DFT results

According to HSE06, Mn₂VAl₃ intermetallic (P4/mmm) has a density of states within about 0.2 eV of the Fermi energy of 0.278 states/eV per atom, a spin polarisation near the Fermi level of -56.28 % and a maximum atom-resolved spin moment of 3.874 μ_B.